First-principles data

* ordered MgSe0.25Te0.75(11-20) (R3m), 11.2 Å thick: HSE06 theoretical electronic band gap 3.23 eV